DFT results

1. the reaction cyclo[CH(O)CHCHCHCH]* → CHCHCHCHCHO* on Co(0001): harmonic transition-state theory on r²SCAN+rVV10//rev-vdW-DF2 (remark: the same calculation in rev-vdW-DF2 missed its lab check on barriers) log10 of the forward rate constant in s⁻¹ at 200 °C 6.1, log10 of the forward rate constant in s⁻¹ at 300 °C 7.3, log10 of the forward rate constant in s⁻¹ at 400 °C 8.2, log10 of the reverse rate constant in s⁻¹ at 300 °C 6.5
2. L12 Al3Sc(111) / one sheet of graphene / L12 Al3Sc(111) junction, listed from the bottom up, matched at 3:16:3 surface cells, strained by up to 0.9%, each crystal's close-packed rows turned from the last one's by 30° then 30°, the two leads aligned, taking the sheet's zigzag rows: r²SCAN+rVV10 (remark: an idealized interface) interlayer spacing (between the graphene and the upper Al3Sc) 3.67 Å, shortest C-Al distance (between the graphene and the upper Al3Sc) 3.65 Å, shortest C-Sc distance (between the graphene and the upper Al3Sc) 3.79 Å
3. Ge–Ge bond scission in Ge(GeH3)(OH)2-GeH3 (Ge cluster model) by aqueous OH⁻ in the presence of N(CH3)4⁺, explicit solvation by 3 extra waters, 1 molar etchant in preassociated form, associative channel: PBE0-D3(BJ)/SMD//B3LYP-D4 (remark: this method missed its lab check) Gibbs free energy of the product complex relative to the separated reactants at 25 °C 3.1 kJ mol⁻¹
4. clean Mo(110) vs. AlN(0001) with 75% of the top-layer Al atoms capped by NH2 and the other 25% by NH3, initial uptake of MoO2Cl2 after the inhibitor acetylacetone (enol) (100 Pa; a full layer wherever it stays), p_precursor = 10 Pa: transition-state theory on optB88-vdW//r²SCAN+rVV10 (no better than guessing on published processes) (remark: r2SCAN+rVV10 missed its lab check on sticking probabilities; first steps on ideal surfaces, not a film's selectivity; the limits are for a further step that takes 1 s or no time; this approach missed its lab check on selectivity; uptake on AlN is rough; uptake on Mo(110) is rough) lower estimate of log10 of the relative uptake rate, Mo(110) vs. AlN, at T = 250 °C -2.8, lower estimate of log10 of the relative uptake rate, Mo(110) vs. AlN, at T = 400 °C -2.9, lower estimate of log10 of the relative uptake rate, Mo(110) vs. AlN, at T = 550 °C -4.6, upper bound on log10 of the uptake-rate ratio, Mo(110) to AlN, at 250 °C 0.1, upper bound on log10 of the uptake-rate ratio, Mo(110) to AlN, at 400 °C -0.6, upper bound on log10 of the uptake-rate ratio, Mo(110) to AlN, at 550 °C 0.5
5. amorphous indium gallium zinc oxide with an atomic ratio of In:Ga:Zn = 4:1:1, O atom (neighbours Zn at 1.97 Å (which has 4 O), In at 2.09 Å (5 O), In at 2.09 Å (3 O); 3.5 Å from the defect) at an O vacancy holding one H (charge 0; as H on metal; the missing O was bonded to 1 In and 2 Ga; nearest metals In at 1.9 Å, Zn at 2.0 Å, In at 2.4 Å, In at 2.5 Å and Ga at 3.4 Å): HSE06 on r²SCAN geometries (remark: a learned potential made the glass; the structure isn't a minimum in HSE06; this form is never the stable one in HSE06) spin-up minus spin-down s-electron count in the atomic PAW sphere 0.005 electrons, on-site p spin magnetisation within the PAW radius 0.061 electrons
6. amorphous indium gallium oxide with an atomic In:Ga ratio of 1:2, O atom (bonded to 3 Ga; 2.79 Å from the defect) at an O vacancy (charge +2; the missing O was bonded to 4 Ga; nearest metals Ga at 2.1 Å, Ga at 2.1 Å, Ga at 2.1 Å, Ga at 2.2 Å and Ga at 3.3 Å): r2SCAN meta-GGA (remark: not checked against measurements; a learned potential made the glass; without the cell's charged background, about 0.2 eV higher per unit of positive charge; with the core hole its sign may differ) initial-state oxygen 1s core-electron binding energy minus its mean value in the film without defects 0.24 eV, O 1s binding energy shift in the initial-state approximation, relative to the same atom without the defect 0.20 eV
7. Σ61 (954)[-111] symmetric tilt grain boundary in bcc W: PBEsol + Landauer transport (remark: the same calculation in r2SCAN missed its lab check) specific resistance (resistance × area) 1.08 fΩ m², mean electron reflection probability 49.9 %, Landauer conductance divided by cross-sectional area 0.4606 ×10¹⁵ S/m²
8. the reaction Al(CH3CH(CH2)CH3)3I* → Al(CH3CH(CH2)CH3)3* + I* on Al/Sc-terminated Al3Sc(111): harmonic transition-state theory on optB88-vdW//rev-vdW-DF2 (remark: the same calculation in rev-vdW-DF2 missed its lab check on barriers; an adsorbate has partly split) log10 of the forward rate constant in s⁻¹ at 200 °C 10.5, log10 of the forward rate constant in s⁻¹ at 300 °C 10.9, log10 of the forward rate constant in s⁻¹ at 400 °C 11.2
9. 2H-S2W (P63/mmc), vacancy–H complex (V_S–H_i), 2H polytype, at the measured lattice, charge +1, C3v symmetry, local vibrational mode: the highest of 2: r2SCAN meta-GGA proportion of the vibrational mode's kinetic energy localised on the hydrogen of the defect 0.99, polar angle θ of the displacement relative to c (defect H) 1 °
10. CdF2 surface with (111) orientation, top Cd atom (originally bonded to 7 F) carrying 1 CH3 (the surface has 1 F fewer), 1.50 nm² supercell: r²SCAN+rVV10 (remark: a state may be metastable) QTAIM charge of the Cd atom 1.24 e, total Bader charge of the ligands -0.40 e, outward shift of the Cd atom 0.20 angstrom, length of the shortest bond between Cd and a surface atom 2.28 angstrom, remaining surface coordination of the Cd atom, ligands excluded 5
11. 4H-CSi, Si-on-C antisite defect (Si_C), 4H polytype, charge +1, spin 1/2, on the quasi-cubic site of C, about C1 symmetry, nucleus: Si with 4 C at 1.88 to 1.90 Å, 4.78 Å from the atom with the most spin: HSE06 hybrid DFT (remark: rough, as it's sensitive to the k-mesh; the isotropic part lacks core polarization) weakest principal silicon-29 hyperfine coupling 2.62 MHz, median-magnitude eigenvalue of A(²⁹Si) 13.5 MHz, ²⁹Si principal hyperfine coupling constant of largest magnitude 14.1 MHz
12. α-Al2O3, P atom occupying an Al lattice site (P_Al), q = -4: r2SCAN meta-GGA (remark: such values missed their lab check, which had only other elements) initial-state ΔBE(Al 2p) vs. defect-free crystal (single atom at r = 2.2 Å from defect center) -2.06 eV, initial-state ΔBE(Al 2p) vs. defect-free crystal (single atom at r = 2.3 Å from defect center) -1.49 eV, initial-state ΔBE(Al 2p) vs. defect-free crystal (single atom at r = 2.5 Å from defect center) -1.34 eV, initial-state ΔBE(Al 2p) vs. defect-free crystal (single atom at r = 2.9 Å from defect center) -1.75 eV, initial-state ΔBE(Al 2p) vs. defect-free crystal (single atom at r = 3.0 Å from defect center) -1.52 eV, initial-state ΔBE(Al 2p) vs. defect-free crystal (single atom at r = 3.1 Å from defect center) -1.48 eV